We ran r2SCAN on a Zn atom (bonded to 3 O and 1 H; to 4 O without the defect; 1.76 Å from the defect) at an O vacancy holding one H (charge +1; as H on metal; the missing O was bonded to 1 In and 3 Zn; nearest metals Zn at 1.9 Å, Zn at 1.9 Å, Zn at 2.3 Å, In at 2.4 Å and Ga at 3.6 Å) in a-InGaZnO4 model prepared by cooling at 270 K/ps (remark: such values missed their lab check; a learned potential made the glass) and found that its quadrupole coupling C_Q of ⁶⁷Zn is 19.6 MHz and its field-gradient asymmetry η is 0.19.